Crystal & System & Method & Remark & Absorption cross-section at the only O K-edge peak [Mb] \\
\hline
amorphous InGaZnO4 (a-InGaZnO4) & O atom (neighbours Ga at 1.92 Å (which has 4 O), Zn at 2.08 Å (4 O), Zn at 2.08 Å (4 O), In at 2.18 Å (5 O)), pristine structure from quench run 4, 1 eV line broadening, absolute energy scale set by the measured peak of ZnO & r²SCAN with half a core hole & not checked against measurements; a learned potential made the glass & 1.41 \\